Calculations on the (11-20) surface plane of AlCu (space group No. 166) (8.2 Å film) with LDA (remark: doubtful: it includes the strain energy of another functional's geometry) yield a surface energy of 1.63 J/m2.

Calculations on the (11-20) surface of Ba2N (space group R-3m) (7.9 Å film) with GGA-PBEsol yield a surface energy of 0.25 J/m2.

With SevenNet-l3i5 (machine-learned potential), we obtain for the (101) surface of CuO (space group P42/mmc) (5.0 Å film) a surface energy of 0.50 J/m2.

As measured, Ag (Fm-3m) has a mean surface energy of 1.14 J/m². With SCC-DFTB (tight binding), we obtain for the (111) surface of Ag (space group Fm-3m) (7.2 Å film) a surface energy of 1.10 J/m2.

With GGA-PBE, we obtain for the (1 1 0) surface plane of MgCdSe2 (space group No. 122) (17.0 Å film) (remark: doubtful: it includes the strain energy of another functional's geometry) a surface energy of 0.40 J/m2.

Calculations on the (10-10) surface of Hg2SSe (space group P63mc) (7.5 Å film) with GGA-PBE yield a surface energy of 0.17 J/m2.

With WC, we obtain for the (0 1 0) surface plane of Hf2Ta3C5 (space group No. 71) (4.5 Å film) (remark: doubtful: it includes the strain energy of another functional's geometry) a surface energy of 2.13 J/m2.

With PET-OMat-S (machine-learned potential), we obtain for the (0 0 1) surface plane of galena (lead(II) sulfide) (15.0 Å film) a surface energy of 0.20 J/m2.

Calculations on the (1 1 0) surface plane of Ta2NbRu3 (space group No. 123) (8.7 Å film) with PW91 (remark: doubtful: it includes the strain energy of another functional's geometry) yield a surface energy of 2.34 J/m2.

With PET-MAD-S 1.6 (machine-learned potential), we obtain for the (1 0 0) surface plane of AgCu2AuSn2 (space group No. 107) (8.2 Å film) a surface energy of 0.87 J/m2.

With PET-OMat-S (machine-learned potential), we obtain for the (1 1 0) surface plane of B2 HfCo (space group No. 221) (13.2 Å film) (remark: not the ground state) a surface energy of 1.52 J/m2.

Calculations on the (1 0 0) surface plane of BaSrHfZrO6 (space group No. 82) (8.8 Å film) with GGA-PBEsol (remark: doubtful: it includes the strain energy of another functional's geometry) yield a surface energy of 1.27 J/m2.

Calculations on the (11-20) surface plane of titanium monosulfide (space group No. 187) (8.2 Å film) with optB88-vdW (remark: doubtful: it includes the strain energy of another functional's geometry) yield a surface energy of 1.85 J/m2.

With GGA-PBEsol, we obtain for the (1 1 0) surface plane of W6Mo (space group No. 12) (8.6 Å film) a surface energy of 3.80 J/m2.

Calculations on the (1 1 0) surface plane of CuCoAl2 (space group No. 123) (4.0 Å film) with MACE-MPA-0 (machine-learned potential) yield a surface energy of 1.55 J/m2.

Calculations on the (11-20) surface plane of Sn2SeTe (space group No. 166) (6.5 Å film) with PET-OMAD-S (machine-learned potential) yield a surface energy of 0.54 J/m2.

Calculations on the (1 1 0) surface plane of RuCoSi2 (space group No. 123) (6.2 Å film) with WC (remark: doubtful: it includes the strain energy of another functional's geometry) yield a surface energy of 1.43 J/m2.

With RPBE, we obtain for the (11-20) surface plane of PbSi2 (space group No. 156) (6.3 Å film) a surface energy of 0.46 J/m2.

With GGA-PBEsol, we obtain for the (0 0 1) surface plane of α-molybdenum disilicide (space group No. 139) (15.7 Å film) a surface energy of 2.63 J/m2.

With LDA, we obtain for the (11-20) surface plane of caesium oxide (space group No. 166) (4.3 Å film) a surface energy of 0.32 J/m2.

With GGA-PBE, we obtain for the (1 0 1) surface plane of Sc2Co (space group No. 140) (10.5 Å film) a surface energy of 1.32 J/m2.

With GGA-PBE, we obtain for the (100) surface of YNi2B2C (space group I4/mmm) (3.5 Å film) (remark: doubtful: it includes the strain energy of another functional's geometry) a surface energy of 2.09 J/m2.

With PET-OMAD-S (machine-learned potential), we obtain for the (1 0 0) surface plane of TiW2 (space group No. 69) (4.7 Å film) a surface energy of 3.30 J/m2.

Calculations on the (010) surface of Ca2WN2 (space group C2/m) (10.3 Å film) with GGA-PBE yield a surface energy of 0.77 J/m2.

When TiO2 (rutile, P42/mnm) is measured, the mean surface energy is 2.2 J/m² (anhydrous surface). Calculations on the (1 0 0) surface plane of α-PbO2-type titanium dioxide (9.1 Å film) with revPBE (remark: doubtful: it includes the strain energy of another functional's geometry) yield a surface energy of 0.98 J/m2.

Calculations on the (1 0 0) surface plane of TaNbTe8 (space group No. 89) (6.6 Å film) with GGA-PBE yield a surface energy of 0.11 J/m2.

In experiments on Mo (bcc, Im-3m), the mean surface energy is 2.2 J/m². With PW91, we obtain for the (1 1 0) surface plane of molybdenum (17.9 Å film) (remark: doubtful: it includes the strain energy of another functional's geometry) a surface energy of 2.89 J/m2.

Calculations on the (1 0 0) surface plane of NaMnSb (space group No. 129) (10.8 Å film) with LDA (remark: not the ground state; doubtful: it includes the strain energy of another functional's geometry) yield a surface energy of 0.80 J/m2.

When Co (Fm-3m) is measured, the mean surface energy is 1.95 J/m² (solid at melting point). Calculations on the (0001) surface plane of dhcp cobalt (6.0 Å film) with MACE-MPA-0 (machine-learned potential) yield a surface energy of 2.25 J/m2.

With MACE-MPA-0 (machine-learned potential), we obtain for the (0 0 1) surface plane of orthorhombic lanthanum gallate (space group No. 62) (5.5 Å film) a surface energy of 1.02 J/m2.

With PBE+D3(BJ), we obtain for the (0 1 0) surface plane of Pb3GeSn2 (space group No. 44) (7.0 Å film) (remark: doubtful: it includes the strain energy of another functional's geometry) a surface energy of 0.53 J/m2.

With r²SCAN, we obtain for the (11-20) surface plane of Ga5As4Sb (space group No. 160) (4.1 Å film) (remark: doubtful: it includes the strain energy of another functional's geometry) a surface energy of 0.51 J/m2.